Relaxed structures from a DFT study of interstitial O at the threading mixed (a+c) dislocation in AlN (P63mc)

They can include metastable forms and reference structures, such as a clean host or a free molecule. Learned potentials proposed many of the starting structures, and made any amorphous part.

The defect in the dipole's cell (Al336N336O, charge +1, net moment 1 μB), relaxed in r2SCAN:
673
Lattice="18.421 -18.8895 1.8583 18.7425 18.8895 -2.6399 0 0 9.9566" pbc="T T T"
N 22.895 11.651 -1.538
N 16.698 11.755 -1.457
Al 27.493 7.222 -1.381
N 19.832 11.699 -1.416
Al 25.937 9.847 -1.258
N 21.583 14.375 -1.267
N 15.425 14.509 -1.326
Al 13.475 9.956 -1.181
N 18.527 14.424 -1.224
Al 24.438 7.199 -1.067
Al 26.079 4.565 -1.02
Al 15.101 7.214 -1.015
Al 22.875 9.867 -0.993
Al 24.464 12.517 -1.012
N 20.414 17.108 -0.952
Al 18.254 7.218 -0.89
Al 21.366 7.199 -0.908
Al 16.646 9.925 -0.946
Al 19.785 9.894 -0.888
Al 15.135 12.669 -0.92
N 17.338 17.19 -0.904
Al 27.881 1.991 -0.754
Al 16.829 4.522 -0.808
Al 19.955 4.521 -0.774
Al 23.039 4.514 -0.839
Al 18.31 12.603 -0.778
Al 21.413 12.568 -0.812
Al 31.356 1.293 -0.694
Al 24.835 1.839 -0.676
Al 34.495 1.019 -0.615
Al 18.672 1.824 -0.588
Al 21.757 1.819 -0.61
Al 20.121 15.292 -0.552
Al 29.599 -0.55 -0.527
Al 17.091 15.36 -0.534
Al 26.631 -0.82 -0.416
N 31.884 4.688 -0.271
Al 18.948 18.033 -0.238
Al 9.442 0.454 -0.073
Al 33.423 3.725 -0.073
Al 28.421 -3.506 -0.026
N 7.091 4.405 -0.022
Al 6.558 0.779 0.058
Al 3.504 0.871 0.074
Al 13.17 -3.68 0.233
N 8.821 7.078 0.279
Al 30.234 -6.222 0.426
Al 5.43 3.535 0.388
N 29.069 4.558 0.42
N 10.37 9.871 0.407
N 10.372 4.265 0.465
N 27.458 7.218 0.496
N 8.718 -4.673 0.636
Al 8.62 3.428 0.594
N 11.959 7.115 0.629
N 25.901 9.866 0.626
Al 11.759 -6.373 0.713
Al 7.183 6.193 0.687
N 13.503 9.972 0.735
N 7.171 -7.286 0.8
Al 30.662 3.654 0.755
N 24.426 7.195 0.821
N 32.757 -1.472 0.948
N 13.675 4.416 0.95
N 26.088 4.53 0.861
Al 29.04 6.359 0.917
N 15.118 7.208 0.898
N 22.853 9.881 0.9
N 24.414 12.554 0.876
Al 10.251 -9.024 0.991
Al 10.27 -3.876 1
Al 10.356 6.116 1.022
N 18.265 7.216 1.014
N 21.368 7.198 0.988
N 16.653 9.941 0.962
N 19.777 9.906 1.012
N 15.136 12.73 0.994
N 31.232 1.843 1.099
N 27.952 1.89 1.139
N 16.851 4.504 1.1
N 19.975 4.508 1.127
N 23.055 4.5 1.054
Al 27.475 8.988 1.054
N 18.288 12.631 1.126
N 21.376 12.596 1.085
Al 8.741 -6.42 1.21
N 5.831 -4.582 1.174
N 24.87 1.809 1.225
Al 11.922 8.968 1.161
N 34.473 1.112 1.288
N 12.499 1.613 1.32
N 15.602 1.768 1.304
N 18.696 1.806 1.314
N 21.785 1.801 1.291
Al 25.994 6.325 1.33
Al 13.474 11.814 1.321
N 20.062 15.329 1.347
Al 32.727 -3.248 1.36
N 29.617 -0.641 1.357
Al 27.656 3.694 1.425
Al 13.551 6.261 1.401
Al 15.06 9.036 1.445
Al 24.411 8.973 1.382
N 17.01 15.382 1.367
N 7.8 -1.972 1.501
N 20.508 -0.904 1.518
N 23.585 -0.904 1.498
N 26.648 -0.861 1.48
Al 12.158 3.441 1.529
N 4.741 -1.837 1.614
N 11.317 -1.332 1.628
N 14.345 -0.991 1.628
N 17.427 -0.913 1.558
Al 24.624 3.621 1.647
Al 16.707 6.322 1.588
Al 19.836 6.313 1.632
Al 22.931 6.299 1.55
Al 18.215 9.018 1.582
Al 21.331 8.986 1.559
Al 22.914 11.645 1.55
Al 16.686 11.734 1.601
N 22.321 -14.391 1.711
N 19.21 -14.332 1.734
Al 7.392 -3.753 1.733
N 19.219 -3.609 1.74
N 22.3 -3.618 1.71
Al 34.315 -0.703 1.674
Al 15.318 3.588 1.706
Al 21.548 3.61 1.749
Al 19.832 11.683 1.662
N 18.913 18.074 1.656
N 25.393 -3.603 1.754
N 9.414 0.485 1.789
Al 18.446 3.619 1.768
N 33.377 3.828 1.814
Al 21.574 14.352 1.82
Al 15.414 14.459 1.833
N 16.157 -14.26 1.897
N 20.924 -11.688 1.868
N 24.067 -11.749 1.917
N 22.529 -9.028 1.917
N 20.914 -6.317 1.858
N 24.025 -6.332 1.882
N 16.159 -3.629 1.856
N 28.492 -3.54 1.855
N 6.565 0.818 1.947
Al 23.361 0.913 1.929
Al 26.461 0.97 1.875
Al 29.593 1.201 1.86
Al 18.515 14.393 1.869
Al 18.85 -17.965 1.969
N 17.83 -11.639 1.976
N 25.666 -9.053 2.024
N 19.417 -8.99 1.951
N 17.827 -6.303 1.953
N 27.15 -6.298 2.032
Al 4.416 -3.645 1.993
Al 31.174 -1.289 2.015
Al 14.124 0.838 2.001
N 3.516 0.901 1.971
Al 17.19 0.903 1.981
Al 20.272 0.909 1.964
Al 32.966 2.046 2.021
N 16.333 -8.973 2.132
N 13.143 -3.757 2.098
Al 20.408 17.081 2.127
Al 20.734 -15.292 2.221
N 14.766 -6.338 2.184
Al 19.001 -1.798 2.196
Al 22.076 -1.801 2.165
Al 25.155 -1.777 2.167
Al 28.229 -1.692 2.153
Al 11.173 0.523 2.172
Al 17.361 17.158 2.16
Al 17.67 -15.241 2.307
N 14.764 -11.597 2.258
N 30.291 -6.199 2.321
Al 15.937 -1.819 2.275
Al 9.49 -1.488 2.334
Al 6.358 -1.017 2.284
N 5.45 3.571 2.294
Al 22.463 -12.622 2.419
Al 17.721 -4.501 2.444
Al 20.779 -4.508 2.36
Al 23.867 -4.513 2.37
N 31.268 -3.165 2.414
Al 12.895 -1.966 2.391
Al 3.269 -0.919 2.351
Al 19.368 -12.575 2.454
Al 20.966 -9.905 2.503
Al 24.079 -9.947 2.536
N 13.256 -8.972 2.457
Al 19.384 -7.198 2.514
Al 22.472 -7.222 2.473
Al 26.975 -4.46 2.479
N 8.638 3.438 2.487
N 30.378 3.972 2.533
Al 17.89 -9.872 2.619
Al 25.591 -7.229 2.561
N 11.706 -6.343 2.591
Al 8.197 1.595 2.649
N 7.21 6.215 2.596
Al 16.315 -12.522 2.651
N 11.721 -11.602 2.694
Al 27.214 -9.979 2.719
Al 16.332 -7.196 2.69
Al 14.707 -4.548 2.65
Al 5.118 1.743 2.661
Al 2.038 1.811 2.674
Al 28.724 -7.187 2.794
N 10.14 -3.66 2.77
Al 32.017 4.736 2.834
N 28.946 6.386 2.801
Al 14.834 -9.843 2.886
N 10.199 -9.002 2.87
Al 30.018 -4.405 2.857
N 10.412 6.12 2.944
N 27.417 8.982 2.939
Al 13.287 -7.205 3.014
Al 7.096 4.368 3.042
Al 13.295 -12.48 3.05
N 8.684 -6.366 3.088
Al 11.699 -4.553 3.103
N 11.963 8.955 3.078
N 32.585 -3.136 3.249
N 25.932 6.301 3.22
N 13.529 11.805 3.239
Al 11.782 -9.855 3.282
N 27.529 3.662 3.291
N 13.581 6.246 3.311
Al 8.793 7.068 3.342
N 24.37 8.96 3.272
N 12.139 3.452 3.42
N 22.888 6.276 3.446
N 15.084 9.032 3.356
N 22.894 11.653 3.44
Al 10.257 -7.252 3.458
N 24.554 3.58 3.54
Al 10.411 4.29 3.548
Al 29.015 4.691 3.546
N 16.705 6.309 3.494
N 19.812 6.298 3.533
N 18.214 9.019 3.485
N 21.31 8.982 3.456
Al 10.349 9.873 3.475
N 16.702 11.755 3.51
N 7.288 -3.666 3.598
N 34.342 -0.663 3.569
N 15.298 3.567 3.613
N 21.501 3.579 3.649
Al 27.472 7.251 3.6
N 19.831 11.7 3.562
N 31.336 -0.564 3.713
N 18.414 3.594 3.672
Al 11.94 7.12 3.69
Al 25.931 9.856 3.721
N 21.578 14.375 3.713
N 15.399 14.51 3.724
Al 8.838 -4.629 3.755
N 23.323 0.875 3.83
N 26.436 0.932 3.776
N 29.564 1.308 3.762
Al 13.48 9.949 3.795
N 18.514 14.423 3.769
N 18.851 -17.927 3.871
Al 7.221 -7.269 3.896
N 4.344 -3.599 3.883
N 14.098 0.803 3.897
N 17.157 0.87 3.88
N 20.234 0.876 3.865
N 33 2.053 3.912
Al 24.431 7.203 3.911
N 28.25 -1.718 4.05
N 11.154 0.554 4.047
Al 13.65 4.455 4.011
Al 26.058 4.568 3.958
Al 15.103 7.211 3.964
Al 16.648 9.924 4.031
Al 22.873 9.869 3.986
Al 24.461 12.52 3.968
N 20.418 17.103 4.028
N 20.745 -15.264 4.122
N 18.964 -1.831 4.095
N 22.047 -1.833 4.066
N 25.144 -1.809 4.07
Al 23.033 4.514 4.139
Al 18.254 7.218 4.088
Al 21.365 7.2 4.07
Al 19.784 9.895 4.09
Al 15.135 12.647 4.068
N 17.351 17.175 4.063
N 17.666 -15.2 4.2
N 15.897 -1.858 4.17
Al 32.809 -1.483 4.169
N 9.432 -1.381 4.235
N 6.299 -0.962 4.186
N 3.216 -0.873 4.249
Al 27.906 2.012 4.194
Al 16.829 4.521 4.17
Al 19.954 4.52 4.204
Al 18.307 12.601 4.203
Al 21.411 12.568 4.167
N 19.365 -12.553 4.349
N 22.474 -12.599 4.321
Al 5.848 -4.604 4.273
N 17.68 -4.529 4.337
N 20.755 -4.53 4.259
N 23.867 -4.531 4.275
N 12.877 -2.022 4.269
Al 31.406 1.218 4.335
Al 24.845 1.838 4.302
N 20.96 -9.897 4.401
N 24.091 -9.938 4.442
N 19.36 -7.207 4.409
N 22.467 -7.228 4.375
N 27.024 -4.47 4.399
Al 34.525 1.057 4.357
Al 12.501 1.68 4.391
Al 15.585 1.798 4.379
Al 18.674 1.824 4.39
Al 21.761 1.818 4.368
Al 20.109 15.291 4.43
Al 17.042 15.355 4.442
N 16.297 -12.493 4.538
N 17.868 -9.864 4.51
N 25.613 -7.232 4.471
N 14.646 -4.583 4.533
Al 29.58 -0.537 4.472
N 8.146 1.661 4.539
Al 17.373 -16.999 4.594
N 27.245 -9.982 4.634
N 16.29 -7.205 4.578
Al 7.75 -2.046 4.601
Al 17.412 -0.889 4.636
Al 20.488 -0.887 4.596
Al 23.567 -0.884 4.578
Al 26.646 -0.826 4.565
N 5.079 1.79 4.559
N 2 1.853 4.572
N 28.776 -7.198 4.709
N 30.148 -4.43 4.731
Al 4.719 -1.868 4.693
Al 11.29 -1.21 4.725
Al 14.333 -0.948 4.704
N 31.874 4.677 4.694
Al 18.949 18.026 4.739
Al 19.249 -14.359 4.817
Al 22.344 -14.417 4.786
N 14.798 -9.834 4.771
Al 19.209 -3.591 4.82
Al 22.287 -3.601 4.786
Al 25.392 -3.578 4.829
N 13.256 -12.423 4.93
Al 20.941 -11.697 4.947
N 13.229 -7.227 4.897
Al 20.909 -6.305 4.937
Al 16.16 -3.602 4.942
Al 9.444 0.454 4.904
Al 33.415 3.713 4.898
Al 16.22 -14.285 4.995
Al 24.063 -11.758 4.987
Al 19.43 -8.985 5.034
Al 22.525 -9.024 4.992
Al 17.835 -6.287 5.038
Al 24.013 -6.319 4.957
N 11.611 -4.63 4.971
Al 28.565 -3.51 5.027
Al 6.561 0.779 5.036
N 7.093 4.407 4.956
Al 17.87 -11.646 5.063
Al 25.649 -9.049 5.093
Al 27.147 -6.28 5.098
Al 3.51 0.873 5.052
N 11.73 -9.861 5.163
Al 16.367 -8.96 5.222
Al 13.171 -3.678 5.21
N 10.196 -7.276 5.337
Al 14.789 -6.313 5.278
N 8.824 7.082 5.258
Al 14.838 -11.586 5.353
Al 30.291 -6.164 5.425
Al 5.431 3.536 5.366
N 10.372 4.265 5.443
N 28.991 4.645 5.381
N 10.382 9.884 5.389
N 27.441 7.244 5.48
Al 13.304 -8.97 5.552
N 8.717 -4.668 5.616
Al 8.621 3.429 5.573
N 11.959 7.113 5.608
N 25.895 9.876 5.606
Al 11.758 -6.367 5.691
Al 7.185 6.196 5.665
N 13.508 9.953 5.716
Al 11.776 -11.594 5.793
N 7.168 -7.28 5.778
Al 30.572 3.883 5.765
N 26.064 4.545 5.841
N 24.417 7.202 5.798
N 13.675 4.415 5.928
Al 29.02 6.412 5.921
N 15.12 7.203 5.878
N 16.658 9.933 5.94
N 22.85 9.884 5.878
N 24.41 12.558 5.855
Al 10.246 -9.012 5.968
Al 10.269 -3.869 5.98
N 32.735 -1.515 6.031
N 23.048 4.502 6.033
Al 10.357 6.116 6.001
N 18.266 7.214 5.992
N 21.365 7.199 5.966
Al 27.468 9.007 6.039
N 19.776 9.907 5.99
N 15.149 12.673 5.972
N 27.943 1.942 6.086
N 16.851 4.502 6.079
N 19.973 4.508 6.105
Al 11.924 8.965 6.14
N 18.283 12.627 6.107
N 21.373 12.597 6.064
Al 8.739 -6.413 6.188
N 5.829 -4.58 6.153
Al 32.456 -3.318 6.239
N 31.419 1.373 6.227
N 24.872 1.813 6.201
N 29.573 -0.581 6.333
N 34.518 1.082 6.261
N 12.499 1.613 6.298
N 15.602 1.768 6.282
N 18.697 1.805 6.293
N 21.787 1.801 6.269
Al 25.982 6.337 6.311
Al 13.495 11.786 6.294
N 20.034 15.328 6.326
N 16.925 15.377 6.332
Al 27.632 3.733 6.409
Al 13.551 6.26 6.379
Al 15.065 9.029 6.422
Al 24.406 8.979 6.362
N 17.355 -16.956 6.49
N 7.8 -1.971 6.48
N 17.429 -0.913 6.536
N 20.511 -0.905 6.496
N 23.592 -0.904 6.477
N 26.666 -0.859 6.463
Al 12.158 3.44 6.507
Al 22.927 6.301 6.53
Al 21.33 8.987 6.538
Al 22.911 11.648 6.529
N 4.742 -1.837 6.593
N 11.317 -1.333 6.607
N 14.345 -0.992 6.606
Al 24.614 3.624 6.627
Al 16.708 6.32 6.567
Al 19.835 6.313 6.611
Al 18.217 9.015 6.56
Al 16.689 11.726 6.587
Al 19.83 11.686 6.641
N 18.882 18.062 6.635
N 22.323 -14.389 6.689
N 19.212 -14.328 6.712
Al 7.389 -3.75 6.713
N 19.223 -3.609 6.718
N 22.312 -3.617 6.687
N 25.428 -3.601 6.733
Al 34.356 -0.732 6.664
Al 15.318 3.587 6.685
Al 18.446 3.618 6.746
Al 21.546 3.61 6.728
Al 15.275 14.451 6.714
N 20.926 -11.686 6.846
N 20.918 -6.316 6.837
N 16.16 -3.629 6.835
Al 31.332 -0.498 6.782
N 9.415 0.486 6.766
Al 26.468 0.979 6.844
N 33.388 3.795 6.767
Al 18.467 14.397 6.831
Al 21.558 14.355 6.796
Al 18.86 -17.956 6.946
N 16.15 -14.26 6.879
N 24.069 -11.746 6.895
N 19.418 -8.989 6.93
N 22.532 -9.026 6.895
N 17.828 -6.303 6.932
N 24.034 -6.33 6.861
N 28.616 -3.512 6.939
N 6.566 0.818 6.925
Al 20.273 0.909 6.942
Al 23.364 0.913 6.906
Al 29.55 1.335 6.887
N 17.83 -11.639 6.954
N 25.671 -9.048 7.002
N 27.176 -6.291 7.008
Al 4.411 -3.644 6.972
Al 14.124 0.838 6.98
N 3.521 0.899 6.95
Al 17.191 0.902 6.959
Al 33.042 2.019 7.032
N 16.334 -8.974 7.111
N 13.144 -3.757 7.076
Al 22.081 -1.801 7.143
Al 25.17 -1.774 7.143
Al 28.275 -1.658 7.149
Al 17.319 17.141 7.144
Al 20.389 17.079 7.103
Al 20.736 -15.29 7.199
N 14.765 -11.6 7.238
N 14.768 -6.338 7.162
Al 19.003 -1.798 7.174
Al 11.174 0.523 7.15
Al 17.674 -15.231 7.291
Al 20.785 -4.507 7.337
Al 23.884 -4.509 7.343
Al 15.938 -1.82 7.253
Al 9.488 -1.484 7.313
Al 6.357 -1.016 7.264
Al 3.268 -0.92 7.33
N 5.451 3.57 7.273
Al 19.37 -12.572 7.433
Al 22.465 -12.62 7.397
N 13.26 -8.97 7.435
N 30.364 -6.178 7.354
Al 17.723 -4.502 7.422
Al 12.895 -1.967 7.37
Al 20.968 -9.903 7.481
Al 24.083 -9.944 7.513
Al 19.386 -7.198 7.493
Al 22.477 -7.22 7.451
Al 25.605 -7.221 7.534
Al 27.025 -4.454 7.453
N 8.639 3.438 7.466
N 30.452 3.679 7.533
Al 16.316 -12.523 7.633
Al 17.891 -9.872 7.598
N 11.707 -6.343 7.569
Al 14.709 -4.548 7.628
Al 8.198 1.595 7.628
Al 5.12 1.743 7.64
N 7.209 6.213 7.574
N 11.721 -11.598 7.671
Al 27.221 -9.971 7.694
Al 16.333 -7.196 7.669
Al 2.043 1.809 7.653
N 10.199 -8.999 7.849
Al 28.75 -7.162 7.763
Al 30.263 -4.347 7.843
N 10.141 -3.66 7.751
Al 31.981 4.618 7.832
N 28.97 6.336 7.798
Al 14.834 -9.844 7.867
N 10.412 6.121 7.923
N 27.424 8.966 7.922
Al 13.296 -12.471 8.04
Al 13.288 -7.204 7.993
Al 7.096 4.367 8.02
N 8.683 -6.364 8.067
Al 11.699 -4.553 8.082
N 32.103 -3.479 8.053
N 11.959 8.961 8.058
N 25.936 6.297 8.196
N 13.507 11.835 8.214
Al 11.784 -9.849 8.26
N 27.559 3.66 8.286
N 13.58 6.248 8.289
Al 8.79 7.066 8.319
N 15.079 9.039 8.335
N 24.371 8.958 8.25
Al 10.258 -7.248 8.437
N 12.139 3.452 8.399
N 22.891 6.276 8.425
N 21.311 8.981 8.434
N 34.274 -0.733 8.533
N 24.563 3.583 8.521
Al 10.411 4.29 8.526
Al 29.142 4.591 8.488
N 16.704 6.311 8.473
N 19.813 6.298 8.512
N 18.213 9.02 8.464
Al 10.336 9.864 8.451
N 7.284 -3.664 8.578
N 31.317 -0.52 8.642
N 15.297 3.568 8.591
N 21.504 3.58 8.628
Al 8.836 -4.627 8.733
N 26.414 0.932 8.749
N 18.414 3.594 8.65
Al 11.939 7.121 8.668
N 18.866 -17.934 8.848
N 20.231 0.876 8.843
N 23.315 0.876 8.808
N 29.481 1.238 8.754
Al 7.217 -7.262 8.877
N 4.333 -3.598 8.862
N 14.097 0.803 8.875
N 17.155 0.869 8.858
N 33.026 2.052 8.902
N 22.041 -1.834 9.044
N 25.135 -1.811 9.046
Al 32.677 -1.59 9.035
N 11.153 0.554 9.025
Al 13.65 4.456 8.989
N 20.747 -15.266 9.101
N 15.896 -1.86 9.149
N 18.961 -1.832 9.073
N 28.241 -1.727 9.053
N 17.672 -15.207 9.183
N 20.746 -4.532 9.235
N 23.844 -4.536 9.247
N 12.875 -2.023 9.248
N 9.429 -1.379 9.213
N 6.293 -0.962 9.165
N 3.204 -0.874 9.228
N 19.364 -12.555 9.328
N 22.473 -12.6 9.299
Al 5.841 -4.601 9.252
N 17.676 -4.532 9.315
N 20.957 -9.899 9.379
N 24.086 -9.942 9.419
N 19.356 -7.21 9.388
N 22.46 -7.231 9.353
N 25.597 -7.241 9.445
N 26.951 -4.495 9.353
Al 12.5 1.68 9.369
Al 15.584 1.798 9.357
N 16.295 -12.504 9.516
N 17.865 -9.869 9.488
N 14.644 -4.586 9.512
N 8.144 1.66 9.518
N 5.074 1.789 9.538
Al 17.392 -17.009 9.577
N 27.24 -9.985 9.609
N 16.286 -7.213 9.557
O 29.888 -4.531 9.596
Al 7.747 -2.044 9.58
Al 17.41 -0.889 9.614
Al 20.484 -0.887 9.574
Al 23.56 -0.882 9.555
N 1.992 1.848 9.551
N 28.746 -7.202 9.679
Al 4.71 -1.867 9.672
Al 11.288 -1.211 9.703
Al 14.331 -0.949 9.683
Al 19.251 -14.361 9.797
Al 22.345 -14.419 9.764
N 14.791 -9.856 9.751
Al 19.204 -3.593 9.798
Al 22.274 -3.602 9.764
Al 25.353 -3.582 9.803
N 13.249 -12.5 9.913
Al 20.939 -11.699 9.925
N 13.228 -7.237 9.876
Al 20.904 -6.306 9.915
Al 24.002 -6.321 9.933
N 11.613 -4.636 9.949
Al 16.157 -3.603 9.921
Al 16.215 -14.297 9.968
Al 24.061 -11.761 9.965
Al 17.866 -11.651 10.042
Al 19.427 -8.988 10.012
Al 22.522 -9.026 9.97
Al 17.831 -6.291 10.016
N 11.734 -9.884 10.141
Al 25.642 -9.055 10.07
Al 27.112 -6.29 10.077
Al 16.361 -8.971 10.2
Al 14.822 -11.619 10.332
N 10.199 -7.286 10.316
Al 14.787 -6.317 10.257
Al 13.303 -8.982 10.531
Al 11.79 -11.624 10.776
N 17.338 -16.98 11.472
